Relaxed structures from a DFT study of B on Si's site at the C core of the basal 90° Shockley partial in SiC (P63mc)

They can include metastable forms and reference structures, such as a clean host or a free molecule. Learned potentials proposed many of the starting structures, and made any amorphous part.

The defect in the dipole's cell (BC448Si447, net moment 1 μB), relaxed in r2SCAN:
896
Lattice="19.5304 -20.1947 -1.4829 17.7455 20.1947 1.5496 0 0 12.3107" pbc="T T T"
Si 5.389 -2.257 -0.074
C 19.102 -17.97 -0.035
Si 20.904 -17.347 -0.035
C 20.983 -15.452 -0.011
C 15.689 -15.423 -0.015
Si 17.465 -14.8 -0.009
Si 22.779 -14.83 -0.004
C 17.498 -12.907 0.013
C 22.814 -12.923 0.023
Si 15.736 -12.273 0.014
Si 21.042 -12.288 0.021
Si 26.389 -12.32 0.046
C 10.428 -10.414 0.023
C 15.735 -10.395 0.033
C 21.051 -10.391 0.04
Si 13.961 -9.774 0.033
Si 19.271 -9.76 0.041
Si 24.619 -9.752 0.049
C 8.646 -7.951 0.005
Si 10.414 -7.345 0.04
C 31.813 -5.317 0.027
Si 6.954 -4.808 -0.011
Si 28.179 -4.585 0.036
C 7.083 -2.94 0.02
C 33.734 -2.811 -0.008
C 28.169 -2.608 0.001
Si 31.967 -2.155 -0.023
C 26.399 -10.399 0.052
C 13.939 -7.898 0.051
C 19.249 -7.863 0.06
C 24.615 -7.833 0.065
C 29.973 -7.827 0.051
Si 15.692 -7.256 0.06
Si 21.02 -7.232 0.066
Si 26.399 -7.183 0.066
C 10.403 -5.5 0.066
C 15.641 -5.373 0.085
C 20.967 -5.339 0.088
C 26.383 -5.259 0.08
Si 12.125 -4.812 0.087
Si 17.387 -4.726 0.091
Si 22.736 -4.696 0.095
C 12.055 -2.932 0.139
C 17.273 -2.834 0.115
C 22.622 -2.8 0.124
Si 15.472 -2.218 0.125
Si 20.791 -2.189 0.119
Si 26.23 -2.086 0.131
C 20.581 -0.304 0.138
Si 18.769 0.323 0.129
Si 10.267 -2.414 0.178
C 15.253 -0.333 0.153
Si 13.419 0.276 0.2
Si 24.047 0.375 0.192
C 25.858 -0.222 0.301
C 9.869 -0.586 0.457
C 8.273 -0.682 1.113
C 29.604 -0.197 1.303
C 4.441 -2.873 1.447
B 7.921 -2.396 1.43
Si 2.725 -2.213 1.45
C 2.929 -0.317 1.411
Si 4.765 0.288 1.365
Si 31.412 0.393 1.429
C 4.938 2.182 1.43
Si 6.784 2.752 1.443
Si 18.248 -17.332 1.506
C 23.657 -15.473 1.532
C 18.328 -15.441 1.527
Si 14.835 -14.773 1.528
Si 20.112 -14.813 1.532
C 14.856 -12.892 1.549
Si 7.766 -7.344 1.537
C 7.778 -5.506 1.52
C 30.996 -2.759 1.53
Si 34.671 -2.187 1.525
Si 29.205 -2.062 1.501
C 34.874 -0.292 1.489
Si 36.686 0.333 1.5
C 31.585 2.277 1.499
Si 33.363 2.886 1.512
Si 28.168 3.026 1.526
C 6.821 4.669 1.496
C 28.18 4.869 1.541
Si 29.949 5.456 1.539
Si 10.43 10.434 1.544
C 15.802 12.31 1.53
C 21.104 12.288 1.533
Si 17.588 12.933 1.527
Si 22.879 12.901 1.536
Si 12.243 12.972 1.528
C 17.647 14.826 1.505
C 22.921 14.774 1.513
Si 14.101 15.483 1.502
Si 19.442 15.454 1.501
C 19.558 17.351 1.47
Si 17.817 17.995 1.469
C 20.151 -12.913 1.555
C 25.488 -12.949 1.578
Si 13.091 -12.267 1.551
Si 18.383 -12.282 1.556
Si 23.713 -12.299 1.567
C 13.087 -10.403 1.567
C 18.387 -10.393 1.575
C 23.725 -10.391 1.584
Si 11.311 -9.8 1.565
Si 16.612 -9.762 1.576
Si 21.942 -9.757 1.583
Si 27.291 -9.752 1.594
C 11.299 -7.941 1.576
C 16.586 -7.874 1.596
C 21.927 -7.851 1.602
C 27.296 -7.821 1.601
Si 13.049 -7.292 1.591
Si 18.349 -7.242 1.602
Si 23.706 -7.213 1.607
Si 29.08 -7.177 1.589
C 13.014 -5.422 1.618
C 18.293 -5.354 1.625
C 23.665 -5.311 1.627
C 29.092 -5.239 1.576
Si 9.513 -4.877 1.598
Si 14.744 -4.749 1.628
Si 20.05 -4.714 1.631
Si 25.445 -4.651 1.63
Si 30.925 -4.664 1.563
C 10.51 2.083 1.649
C 21.252 2.229 1.646
C 26.435 2.388 1.637
Si 12.3 2.764 1.648
Si 17.7 2.838 1.64
Si 22.986 2.881 1.645
C 12.237 4.67 1.605
C 17.616 4.726 1.611
C 22.923 4.761 1.61
Si 8.627 5.28 1.562
Si 14.019 5.329 1.604
Si 19.379 5.367 1.607
Si 24.664 5.435 1.595
C 8.636 7.217 1.556
C 13.992 7.239 1.579
C 19.341 7.259 1.583
C 24.644 7.301 1.577
C 29.954 7.322 1.559
Si 12.204 7.861 1.57
Si 17.559 7.881 1.579
Si 22.87 7.899 1.579
Si 28.18 7.927 1.562
C 12.207 9.777 1.551
C 17.552 9.772 1.557
C 22.858 9.767 1.562
Si 15.778 10.407 1.551
Si 21.092 10.403 1.556
Si 26.396 10.386 1.565
C 9.431 -3.047 1.657
C 14.641 -2.858 1.66
C 19.933 -2.821 1.655
C 25.354 -2.747 1.667
Si 12.848 -2.26 1.677
Si 18.12 -2.201 1.655
Si 23.487 -2.161 1.668
C 17.922 -0.316 1.669
C 23.229 -0.28 1.718
Si 16.102 0.309 1.682
Si 21.419 0.34 1.68
C 15.939 2.202 1.65
C 12.568 -0.376 1.762
Si 10.681 0.178 1.89
Si 26.616 0.548 1.875
Si 7.494 0.149 2.72
Si 28.842 0.554 2.813
C 7.077 -2.937 2.889
Si 5.384 -2.257 2.946
C 5.615 -0.361 2.876
C 19.102 -17.97 3.043
Si 20.905 -17.347 3.042
Si 6.951 -4.805 3.019
C 32.227 -0.264 2.98
Si 2.077 0.319 2.958
Si 34.036 0.352 3.023
C 7.688 2.083 2.964
C 2.24 2.212 2.982
C 34.203 2.24 3.048
C 29.009 2.395 3.043
Si 4.06 2.822 2.976
Si 30.77 2.949 3.045
Si 5.933 5.325 3.034
C 14.977 14.842 3.045
C 20.293 14.81 3.044
Si 22.079 15.431 3.04
Si 16.783 15.465 3.04
C 16.896 17.364 3.014
C 20.983 -15.452 3.067
C 15.689 -15.423 3.063
Si 17.465 -14.8 3.069
Si 22.779 -14.83 3.074
C 17.499 -12.907 3.091
C 22.814 -12.923 3.1
Si 15.736 -12.273 3.092
Si 21.042 -12.288 3.098
Si 26.389 -12.32 3.124
C 10.428 -10.414 3.101
C 15.735 -10.395 3.11
C 21.051 -10.391 3.118
C 26.399 -10.399 3.13
Si 13.961 -9.774 3.11
Si 19.271 -9.76 3.118
Si 24.619 -9.752 3.127
C 8.647 -7.95 3.082
C 13.939 -7.898 3.128
C 19.249 -7.863 3.138
C 24.615 -7.833 3.142
C 29.973 -7.827 3.129
Si 10.414 -7.342 3.11
Si 15.692 -7.256 3.137
Si 21.02 -7.232 3.144
Si 26.399 -7.183 3.144
C 10.403 -5.496 3.129
C 31.813 -5.317 3.104
Si 28.179 -4.585 3.113
C 33.734 -2.811 3.07
C 28.169 -2.607 3.079
Si 31.967 -2.155 3.055
Si 9.538 2.681 3.138
C 9.527 4.622 3.119
C 14.936 4.71 3.149
C 25.548 4.832 3.135
C 30.812 4.818 3.072
Si 11.319 5.292 3.134
Si 16.709 5.353 3.145
Si 22.03 5.385 3.145
Si 27.301 5.471 3.091
C 11.311 7.218 3.111
C 16.672 7.252 3.121
C 21.997 7.268 3.121
C 27.296 7.328 3.1
Si 9.531 7.861 3.095
Si 14.885 7.872 3.115
Si 20.221 7.887 3.118
Si 25.52 7.918 3.112
C 9.537 9.787 3.083
C 14.883 9.772 3.093
C 20.21 9.77 3.098
C 25.511 9.774 3.105
Si 13.106 10.414 3.087
Si 18.441 10.406 3.092
Si 23.738 10.391 3.098
C 13.128 12.329 3.069
C 18.46 12.301 3.07
C 23.74 12.259 3.078
Si 14.922 12.944 3.065
Si 20.24 12.923 3.068
C 15.641 -5.373 3.162
C 20.967 -5.339 3.165
C 26.383 -5.259 3.158
Si 12.125 -4.811 3.157
Si 17.387 -4.726 3.168
Si 22.736 -4.696 3.172
C 12.056 -2.93 3.199
C 17.273 -2.834 3.192
C 22.622 -2.8 3.202
Si 10.272 -2.408 3.199
Si 15.471 -2.218 3.2
Si 20.791 -2.189 3.196
Si 26.23 -2.086 3.209
C 15.252 -0.333 3.229
C 20.581 -0.304 3.215
Si 18.768 0.323 3.206
C 13.245 2.171 3.2
C 18.607 2.215 3.183
C 23.87 2.261 3.19
Si 15.017 2.817 3.184
Si 20.356 2.853 3.179
Si 25.57 2.975 3.175
C 20.277 4.738 3.151
Si 13.418 0.277 3.273
Si 24.047 0.375 3.27
C 25.858 -0.222 3.379
C 9.885 -0.568 3.532
C 8.306 -0.556 4.184
C 29.604 -0.197 4.381
Si 4.765 0.286 4.437
C 4.457 -2.873 4.511
Si 7.884 -2.394 4.474
Si 2.732 -2.215 4.521
C 2.931 -0.319 4.489
Si 31.412 0.393 4.507
C 4.939 2.181 4.507
Si 6.784 2.754 4.51
C 19.558 17.351 4.545
Si 17.817 17.995 4.547
C 18.004 19.892 4.521
Si 18.248 -17.332 4.584
C 23.657 -15.473 4.609
C 18.328 -15.441 4.604
Si 14.834 -14.773 4.606
Si 20.112 -14.813 4.609
C 14.856 -12.892 4.627
C 20.151 -12.913 4.633
Si 13.091 -12.266 4.628
Si 18.383 -12.282 4.633
Si 23.713 -12.299 4.645
C 13.086 -10.403 4.645
Si 11.311 -9.798 4.641
Si 7.766 -7.335 4.609
C 7.777 -5.483 4.589
Si 30.925 -4.664 4.641
C 30.996 -2.759 4.608
Si 34.672 -2.187 4.603
Si 29.205 -2.062 4.579
C 34.874 -0.292 4.567
Si 36.686 0.333 4.578
C 31.585 2.277 4.577
Si 33.363 2.886 4.589
Si 28.168 3.026 4.604
C 6.821 4.67 4.571
C 28.18 4.869 4.619
Si 8.627 5.281 4.639
Si 29.949 5.456 4.617
C 8.636 7.217 4.633
C 29.954 7.322 4.636
Si 12.204 7.861 4.647
Si 28.18 7.927 4.64
C 12.207 9.777 4.628
C 17.552 9.772 4.634
C 22.858 9.767 4.64
Si 10.43 10.434 4.621
Si 15.778 10.407 4.628
Si 21.092 10.403 4.633
Si 26.397 10.387 4.643
C 15.802 12.31 4.607
C 21.104 12.288 4.611
Si 17.588 12.933 4.604
Si 22.879 12.901 4.61
Si 12.243 12.972 4.606
C 17.647 14.826 4.582
C 22.919 14.775 4.585
Si 14.101 15.483 4.58
Si 19.442 15.454 4.577
C 25.489 -12.949 4.655
C 18.387 -10.393 4.653
C 23.725 -10.391 4.662
Si 16.612 -9.762 4.653
Si 21.942 -9.757 4.661
Si 27.291 -9.752 4.672
C 11.298 -7.939 4.65
C 16.586 -7.873 4.673
C 21.927 -7.851 4.68
C 27.296 -7.821 4.679
Si 13.048 -7.291 4.667
Si 18.349 -7.242 4.68
Si 23.706 -7.213 4.685
Si 29.08 -7.177 4.667
C 13.013 -5.42 4.693
C 18.293 -5.354 4.702
C 23.665 -5.311 4.705
C 29.093 -5.239 4.654
Si 9.538 -4.906 4.673
Si 14.744 -4.749 4.704
Si 20.05 -4.714 4.709
Si 25.444 -4.651 4.708
C 9.555 -3.08 4.74
C 14.64 -2.857 4.735
C 19.933 -2.821 4.732
C 25.354 -2.747 4.745
Si 12.847 -2.261 4.749
Si 18.12 -2.201 4.732
Si 23.487 -2.161 4.745
C 17.921 -0.316 4.747
C 10.51 2.085 4.727
C 15.939 2.202 4.728
C 21.252 2.229 4.723
C 26.434 2.388 4.715
Si 12.3 2.766 4.725
Si 17.7 2.837 4.718
Si 22.986 2.881 4.722
C 12.237 4.671 4.683
C 17.616 4.726 4.689
C 22.923 4.761 4.688
Si 14.019 5.33 4.681
Si 19.379 5.367 4.685
Si 24.664 5.435 4.673
C 13.993 7.239 4.657
C 19.341 7.259 4.661
C 24.644 7.301 4.655
Si 17.559 7.881 4.656
Si 22.869 7.899 4.657
C 12.572 -0.377 4.84
C 23.229 -0.28 4.796
Si 16.102 0.309 4.759
Si 21.419 0.34 4.758
Si 10.697 0.183 4.968
Si 26.616 0.547 4.954
Si 7.495 0.2 5.818
Si 28.842 0.554 5.891
Si 5.341 -2.254 6.045
C 5.62 -0.36 5.953
Si 2.078 0.319 6.035
C 7.686 2.102 6.046
C 19.102 -17.97 6.12
Si 20.905 -17.347 6.12
C 20.984 -15.452 6.145
C 15.689 -15.423 6.141
Si 17.464 -14.8 6.146
Si 6.938 -4.846 6.115
C 7.016 -2.977 6.058
C 33.735 -2.811 6.148
Si 31.967 -2.155 6.133
C 32.227 -0.264 6.058
Si 34.037 0.351 6.101
C 2.241 2.212 6.059
C 34.204 2.24 6.126
C 29.009 2.395 6.121
Si 4.06 2.822 6.053
Si 30.77 2.95 6.123
Si 5.933 5.326 6.112
C 13.128 12.329 6.147
C 18.46 12.301 6.147
Si 14.923 12.944 6.143
Si 20.239 12.923 6.144
C 14.977 14.842 6.122
C 20.295 14.81 6.12
Si 22.082 15.429 6.112
Si 16.783 15.465 6.117
C 16.896 17.364 6.092
Si 22.779 -14.83 6.152
C 17.498 -12.907 6.168
C 22.815 -12.923 6.178
Si 15.736 -12.272 6.169
Si 21.042 -12.288 6.176
Si 26.389 -12.32 6.202
C 10.428 -10.412 6.178
C 15.734 -10.395 6.188
C 21.051 -10.391 6.195
C 26.399 -10.399 6.208
Si 13.961 -9.774 6.187
Si 19.271 -9.76 6.196
Si 24.619 -9.752 6.205
C 8.645 -7.946 6.158
C 13.938 -7.897 6.205
C 19.249 -7.863 6.216
C 24.615 -7.833 6.22
C 29.974 -7.827 6.207
Si 10.416 -7.349 6.19
Si 15.692 -7.255 6.215
Si 21.02 -7.232 6.222
Si 26.399 -7.183 6.222
C 10.409 -5.504 6.214
C 15.641 -5.373 6.239
C 20.967 -5.339 6.243
C 26.383 -5.259 6.236
C 31.813 -5.317 6.182
Si 12.133 -4.814 6.238
Si 17.387 -4.726 6.245
Si 28.179 -4.585 6.191
C 28.169 -2.607 6.156
Si 9.544 2.688 6.218
C 9.528 4.625 6.197
C 14.936 4.709 6.227
C 20.277 4.738 6.228
C 25.548 4.832 6.213
C 30.812 4.818 6.15
Si 11.32 5.293 6.211
Si 16.709 5.353 6.223
Si 22.03 5.385 6.222
Si 27.301 5.472 6.169
C 11.311 7.219 6.189
C 16.672 7.252 6.198
C 21.997 7.268 6.199
C 27.296 7.328 6.177
Si 9.531 7.861 6.173
Si 14.885 7.872 6.192
Si 20.22 7.887 6.196
Si 25.52 7.918 6.19
C 9.537 9.787 6.161
C 14.883 9.772 6.171
C 20.209 9.769 6.175
C 25.511 9.775 6.183
Si 13.106 10.415 6.164
Si 18.44 10.406 6.169
Si 23.739 10.393 6.175
C 23.74 12.263 6.155
Si 22.735 -4.696 6.25
C 12.079 -2.931 6.286
C 17.273 -2.834 6.269
C 22.622 -2.8 6.28
Si 10.311 -2.406 6.303
Si 15.471 -2.219 6.277
Si 20.79 -2.189 6.274
Si 26.23 -2.086 6.286
C 15.254 -0.333 6.307
C 20.581 -0.304 6.293
Si 18.768 0.323 6.284
Si 24.047 0.374 6.347
C 13.245 2.17 6.277
C 18.607 2.215 6.261
C 23.87 2.261 6.267
Si 15.017 2.816 6.262
Si 20.356 2.853 6.257
Si 25.57 2.975 6.252
Si 13.421 0.276 6.352
C 25.858 -0.222 6.456
C 9.894 -0.572 6.609
C 8.308 -0.558 7.256
C 29.605 -0.197 7.458
Si 4.765 0.289 7.519
C 4.444 -2.874 7.603
Si 7.888 -2.392 7.596
Si 2.722 -2.214 7.606
C 2.931 -0.318 7.567
C 34.875 -0.292 7.645
Si 31.412 0.393 7.584
C 4.939 2.182 7.585
Si 6.781 2.761 7.594
C 19.563 17.351 7.621
Si 17.819 17.994 7.623
C 18.005 19.891 7.599
Si 18.248 -17.332 7.661
C 23.658 -15.474 7.687
C 18.328 -15.441 7.682
Si 14.834 -14.773 7.683
Si 20.112 -14.813 7.687
C 14.856 -12.892 7.705
C 20.15 -12.913 7.71
C 25.489 -12.95 7.734
Si 13.091 -12.266 7.706
Si 18.383 -12.282 7.711
Si 23.714 -12.299 7.723
C 13.087 -10.403 7.722
C 18.387 -10.393 7.73
C 23.725 -10.391 7.739
Si 11.311 -9.8 7.72
Si 16.612 -9.762 7.731
Si 21.942 -9.757 7.739
Si 27.291 -9.752 7.75
C 11.299 -7.942 7.73
Si 7.766 -7.342 7.692
Si 13.049 -7.293 7.747
Si 29.08 -7.177 7.745
C 7.778 -5.49 7.675
C 29.093 -5.239 7.732
Si 30.925 -4.664 7.718
C 30.996 -2.759 7.685
Si 34.674 -2.187 7.68
Si 29.206 -2.062 7.656
Si 36.687 0.333 7.656
C 31.585 2.277 7.654
Si 33.363 2.886 7.667
Si 28.168 3.026 7.681
C 6.821 4.673 7.651
C 28.18 4.87 7.696
Si 8.627 5.282 7.718
Si 29.949 5.456 7.694
C 8.636 7.217 7.711
C 13.993 7.239 7.734
C 19.341 7.259 7.738
C 24.644 7.302 7.733
C 29.954 7.322 7.714
Si 12.204 7.861 7.725
Si 17.559 7.881 7.734
Si 22.869 7.899 7.734
Si 28.18 7.928 7.717
C 12.207 9.777 7.706
C 17.552 9.772 7.712
C 22.858 9.768 7.717
Si 10.43 10.434 7.699
Si 15.778 10.407 7.706
Si 21.09 10.401 7.711
Si 26.396 10.389 7.719
C 15.802 12.31 7.685
C 21.101 12.285 7.688
Si 17.588 12.933 7.682
Si 22.874 12.893 7.689
Si 12.243 12.972 7.683
C 17.648 14.826 7.66
C 22.91 14.766 7.665
Si 14.102 15.483 7.658
Si 19.443 15.454 7.654
C 16.586 -7.873 7.751
C 21.927 -7.851 7.757
C 27.296 -7.821 7.757
Si 18.349 -7.242 7.758
Si 23.706 -7.213 7.762
C 13.016 -5.422 7.773
C 18.292 -5.354 7.78
C 23.665 -5.311 7.782
Si 9.54 -4.913 7.755
Si 14.746 -4.75 7.784
Si 20.05 -4.714 7.786
Si 25.444 -4.651 7.786
C 9.557 -3.085 7.818
C 14.648 -2.858 7.816
C 19.932 -2.821 7.81
C 25.354 -2.747 7.822
Si 12.86 -2.26 7.835
Si 18.119 -2.202 7.81
Si 23.487 -2.161 7.823
C 17.921 -0.316 7.825
Si 16.102 0.308 7.838
Si 21.419 0.34 7.836
C 10.51 2.084 7.806
C 15.939 2.201 7.806
C 21.252 2.229 7.801
C 26.434 2.389 7.793
Si 12.302 2.766 7.804
Si 17.699 2.837 7.796
Si 22.986 2.881 7.8
C 12.238 4.671 7.76
C 17.616 4.726 7.767
C 22.923 4.761 7.765
Si 14.02 5.33 7.759
Si 19.379 5.367 7.762
Si 24.664 5.435 7.751
C 12.576 -0.377 7.919
C 23.228 -0.28 7.873
Si 26.616 0.548 8.031
Si 10.701 0.182 8.051
Si 7.495 0.2 8.908
C 5.62 -0.36 9.032
Si 28.841 0.554 8.968
Si 5.342 -2.255 9.136
C 32.227 -0.264 9.135
Si 2.079 0.319 9.115
C 7.686 2.101 9.125
C 2.241 2.211 9.137
Si 4.061 2.821 9.133
C 19.102 -17.97 9.198
Si 20.905 -17.347 9.198
C 20.983 -15.452 9.222
C 15.689 -15.423 9.218
Si 17.465 -14.8 9.224
Si 22.779 -14.83 9.23
C 17.498 -12.907 9.246
Si 15.736 -12.272 9.247
C 8.645 -7.947 9.239
Si 6.938 -4.846 9.205
C 7.017 -2.976 9.162
C 33.735 -2.811 9.225
C 28.169 -2.607 9.234
Si 31.967 -2.155 9.21
Si 34.037 0.351 9.179
C 34.204 2.24 9.204
C 29.009 2.395 9.199
Si 30.77 2.95 9.201
C 30.812 4.818 9.228
Si 5.933 5.324 9.193
Si 27.301 5.472 9.246
C 9.537 9.787 9.239
C 14.883 9.772 9.249
Si 13.106 10.415 9.242
Si 18.44 10.405 9.247
C 13.128 12.329 9.225
C 18.459 12.301 9.225
C 23.739 12.261 9.234
Si 14.923 12.944 9.221
Si 20.238 12.921 9.223
C 14.978 14.842 9.2
C 20.293 14.809 9.199
Si 22.077 15.425 9.196
Si 16.784 15.465 9.195
C 16.899 17.364 9.17
C 22.814 -12.923 9.256
Si 21.042 -12.288 9.254
Si 26.389 -12.32 9.28
C 10.428 -10.412 9.256
C 15.735 -10.395 9.266
C 21.051 -10.391 9.273
C 26.399 -10.399 9.285
Si 13.961 -9.774 9.266
Si 19.271 -9.76 9.274
Si 24.619 -9.752 9.283
C 13.938 -7.898 9.284
C 19.249 -7.863 9.293
C 24.615 -7.833 9.298
C 29.974 -7.827 9.285
Si 10.417 -7.351 9.27
Si 15.692 -7.256 9.293
Si 21.02 -7.232 9.299
Si 26.399 -7.183 9.299
C 10.41 -5.506 9.293
C 15.641 -5.373 9.319
C 20.967 -5.339 9.321
C 26.383 -5.259 9.313
C 31.813 -5.317 9.26
Si 12.133 -4.815 9.317
Si 17.387 -4.726 9.324
Si 22.735 -4.696 9.328
Si 28.179 -4.585 9.269
C 17.273 -2.834 9.349
C 18.607 2.215 9.339
C 23.87 2.261 9.345
Si 9.544 2.686 9.298
Si 15.017 2.816 9.34
Si 20.356 2.853 9.335
Si 25.57 2.975 9.33
C 9.528 4.624 9.275
C 14.936 4.709 9.304
C 20.277 4.738 9.306
C 25.548 4.832 9.291
Si 11.32 5.293 9.29
Si 16.709 5.353 9.3
Si 22.03 5.385 9.3
C 11.311 7.219 9.266
C 16.672 7.252 9.276
C 21.997 7.269 9.277
C 27.296 7.329 9.255
Si 9.531 7.861 9.251
Si 14.885 7.872 9.27
Si 20.22 7.886 9.274
Si 25.52 7.919 9.267
C 20.209 9.769 9.253
C 25.511 9.776 9.26
Si 23.738 10.392 9.253
C 12.079 -2.932 9.364
C 22.622 -2.8 9.357
Si 10.312 -2.408 9.389
Si 15.471 -2.219 9.36
Si 20.79 -2.189 9.352
Si 26.23 -2.086 9.364
C 15.253 -0.334 9.386
C 20.581 -0.304 9.371
Si 13.421 0.275 9.434
Si 18.768 0.323 9.362
Si 24.047 0.374 9.425
C 13.245 2.169 9.356
C 25.857 -0.222 9.534
C 9.894 -0.575 9.685
C 8.311 -0.564 10.335
C 29.605 -0.197 10.536
C 2.933 -0.319 10.645
Si 4.767 0.287 10.603
Si 18.248 -17.332 10.739
C 4.462 -2.872 10.697
Si 7.889 -2.395 10.718
Si 2.734 -2.216 10.692
Si 29.205 -2.062 10.734
C 34.874 -0.292 10.722
Si 36.686 0.334 10.733
Si 31.412 0.393 10.662
C 4.94 2.18 10.664
C 31.585 2.277 10.732
Si 6.785 2.75 10.68
Si 33.363 2.886 10.745
C 6.823 4.667 10.731
C 17.648 14.826 10.738
C 22.911 14.766 10.744
Si 14.102 15.483 10.735
Si 19.444 15.454 10.735
C 19.564 17.351 10.706
Si 17.82 17.994 10.705
C 18.006 19.891 10.677
C 23.657 -15.473 10.765
C 18.328 -15.441 10.76
Si 14.834 -14.773 10.761
Si 20.112 -14.813 10.765
C 14.856 -12.892 10.782
C 20.15 -12.913 10.788
C 25.488 -12.949 10.811
Si 13.091 -12.266 10.784
Si 18.383 -12.282 10.789
Si 23.713 -12.299 10.801
C 13.086 -10.403 10.8
C 18.387 -10.393 10.808
C 23.725 -10.391 10.817
Si 11.311 -9.799 10.799
Si 16.612 -9.762 10.809
Si 21.942 -9.757 10.816
Si 27.291 -9.752 10.828
C 11.299 -7.941 10.811
C 16.586 -7.874 10.829
C 21.927 -7.851 10.835
C 27.296 -7.821 10.834
Si 7.765 -7.337 10.775
Si 13.048 -7.292 10.826
Si 18.349 -7.242 10.835
Si 23.706 -7.213 10.84
Si 29.08 -7.177 10.822
C 7.777 -5.485 10.761
C 29.093 -5.239 10.809
Si 9.539 -4.912 10.835
Si 30.925 -4.664 10.796
C 30.996 -2.759 10.762
Si 34.672 -2.187 10.758
Si 28.168 3.026 10.759
C 12.237 4.67 10.838
C 17.616 4.726 10.844
C 22.923 4.761 10.843
C 28.18 4.87 10.774
Si 8.627 5.281 10.796
Si 14.019 5.329 10.837
Si 19.379 5.367 10.84
Si 24.664 5.435 10.828
Si 29.949 5.456 10.772
C 8.636 7.216 10.789
C 13.993 7.239 10.812
C 19.341 7.259 10.816
C 24.644 7.302 10.81
C 29.954 7.322 10.792
Si 12.204 7.861 10.803
Si 17.559 7.881 10.812
Si 22.869 7.899 10.812
Si 28.18 7.928 10.795
C 12.207 9.777 10.784
C 17.552 9.772 10.79
C 22.858 9.768 10.795
Si 10.43 10.434 10.777
Si 15.778 10.407 10.784
Si 21.09 10.401 10.789
Si 26.396 10.388 10.799
C 15.802 12.311 10.763
C 21.101 12.285 10.766
Si 17.588 12.933 10.76
Si 22.874 12.893 10.768
Si 12.243 12.972 10.761
C 13.014 -5.421 10.854
C 18.293 -5.354 10.858
C 23.665 -5.311 10.86
Si 14.744 -4.75 10.863
Si 20.05 -4.714 10.864
Si 25.444 -4.651 10.863
C 9.56 -3.088 10.895
C 14.641 -2.858 10.897
C 19.933 -2.821 10.888
C 25.354 -2.747 10.9
Si 12.847 -2.262 10.922
Si 18.12 -2.202 10.889
Si 23.487 -2.161 10.901
C 17.922 -0.316 10.903
Si 16.102 0.308 10.916
Si 21.419 0.34 10.913
C 10.509 2.08 10.885
C 15.939 2.202 10.884
C 21.252 2.229 10.879
C 26.434 2.389 10.87
Si 12.3 2.764 10.882
Si 17.7 2.837 10.873
Si 22.986 2.881 10.877
C 12.571 -0.378 10.999
C 23.228 -0.28 10.951
Si 10.689 0.173 11.137
Si 26.616 0.548 11.108
Si 7.506 0.166 12.008
Si 28.841 0.554 12.045
C 5.62 -0.359 12.112
C 32.227 -0.264 12.213
Si 2.078 0.319 12.192
C 7.692 2.084 12.212
C 2.24 2.212 12.214
Si 4.06 2.822 12.211
C 16.896 17.364 12.247
Si 34.036 0.352 12.256
C 34.203 2.24 12.281
C 29.009 2.395 12.276
Si 30.77 2.95 12.278
C 30.812 4.818 12.305
Si 5.933 5.324 12.269
Si 27.301 5.472 12.324
C 11.311 7.218 12.344
C 27.296 7.328 12.333
Si 9.531 7.86 12.328
Si 14.885 7.872 12.348
Si 25.52 7.918 12.345
C 9.537 9.786 12.316
C 14.883 9.772 12.326
C 20.209 9.769 12.331
C 25.511 9.774 12.338
Si 13.106 10.414 12.32
Si 18.441 10.406 12.325
Si 23.739 10.392 12.332
C 13.128 12.329 12.303
C 18.46 12.301 12.303
C 23.74 12.262 12.312
Si 14.923 12.944 12.298
Si 20.24 12.923 12.302
C 14.977 14.842 12.278
C 20.296 14.811 12.278
Si 22.084 15.429 12.28
Si 16.783 15.465 12.273
C 13.245 2.17 12.433
C 18.607 2.215 12.416
C 23.87 2.261 12.423
Si 9.543 2.683 12.376
Si 15.017 2.816 12.417
Si 20.356 2.853 12.413
Si 25.57 2.975 12.407
C 9.528 4.623 12.353
C 14.936 4.709 12.382
C 20.277 4.738 12.384
C 25.548 4.832 12.368
Si 11.319 5.292 12.367
Si 16.709 5.353 12.378
Si 22.03 5.385 12.378
C 16.672 7.252 12.354
C 21.997 7.268 12.354
Si 20.22 7.887 12.352
C 18.004 19.892 13.754
